We ran DFT-PBEsol on YVCu₂Te₄ (P2/m) and found that its volume per atom is 25.4 Å^3/atom.
We ran DFT-r2SCAN on B3As2Sb (P3m1) and found that its volume per atom is 15.2 Å^3/atom.